Calculated properties

Q: What does ωB97X-D3(BJ) give for the transition state of the gas-phase reaction Al(CH3CH(CH3)O)(CH3)2 + SiH(OSiH3)3 → Al(Si(OSiH3)3)(CH3CH(CH3)O)(CH3) + CH4 (singlet path; second reactant: a molecular model of a hydride; surface modeled: silica) (remark: another of the model's groups binds in the highest saddle, which may lie too low)?
A: The length of the Al-C bond being cleaved is 2.15 Å, the Mayer bond order of the breaking Al–C bond is 0.64, the length of the H-Si bond being cleaved is 1.87 Å, the Mayer bond order of the breaking H–Si bond is 0.50, the length of the developing aluminum–silicon bond is 3.02 Å and the Mayer bond index for the forming Al-Si bond is 0.00.

Task: estimate the rev-vdW-DF2 result for platinum incorporated at one Si lattice site 4.6 Å beneath the NiSi2(111) surface (Si-terminated).
Answer: height h of Pt above the top atoms of the bare surface -4.62 Å, off-site relaxation distance of platinum 0.00 Å, distance between Pt and the closest Ni atom 2.53 Å, distance between Pt and the closest Si atom 2.57 Å, Bader charge on Pt -0.90 e and largest shift in a host atom's position 0.26 Å

Q: What does optB88-vdW//rev-vdW-DF2 give for CO adsorbed on Ru/Si-terminated CsCl-type RuSi(110) (remark: the same calculation in rev-vdW-DF2 missed its lab check)?
A: The E_ads (negative if bound) is -1.72 eV and the formation energy relative to CH4(g), H2O(g) and H2(g) is 0.91 eV.

Q: What does transition-state theory on r²SCAN+rVV10 give for the etch step (*Ge)GeBr3 → *GeBr + GeBr2(g) (GeBr2 leaving; once the site has reacted with 2 Br2) on Br-terminated Ge(100)-(2×1) (one Br per dimer atom) (in-plane cell area of 1.28 nm²) (remark: this method missed its lab check on barriers; includes the strain of a crowded layer)?
A: The base-10 logarithm of the rate constant k (s⁻¹) for crossing the activation barrier at 25 °C is 7.3, the base-10 logarithm of the rate constant k (s⁻¹) for crossing the activation barrier at 250 °C is 9.6 and the base-10 logarithm of the rate constant k (s⁻¹) for crossing the activation barrier at 600 °C is 10.9.

Q: What does HSE06-D3(BJ)//r²SCAN+rVV10 give for the reaction O-H* + SiH(NMe2)3 → O-SiH(NMe2)2* + HNMe2 (first ligand exchange) on hydroxylated m-ZrO2(-111) (4.5 bridging OH nm⁻²) (surface supercell of 1.33 nm²) (remark: r2SCAN+rVV10 missed its lab check on barriers; a more strongly bound state lies off this path)?
A: The activation energy from the adsorbed state is 0.53 eV.

Task: estimate the rev-vdW-DF2 result for the reaction Ti(N(CH3)2)(NH3)* → Ti(N(CH3)2)* + NH3* on N/Ti-terminated TiN(100) (remark: this method missed its lab check).
Answer: activation energy (Ea) relative to the adsorbed reactant state 0.94 eV

Q: What does rev-vdW-DF2 give for CH3NH* ⟶ CH2NH* + H* at the Si-terminated (011) facet of PtSi (lattice constants b < a < c) (remark: not checked against measurements)?
A: The reaction energy at infinite separation of the adsorbed species is 0.07 eV.

Task: estimate the GGA-PBEsol result for tetragonal P42/nmc Hf0.5Zr0.5O2 co-doped with La on 6.25% of cation sites and F on 3.12% of anion sites (stress-free, Hf15Zr15La2O62F2 SQS supercell, one configuration) (remark: the same calculation in r2SCAN+rVV10 missed its lab check).
Answer: total energy relative to the ferroelectric orthorhombic phase (Pca21) 37.1 meV per formula unit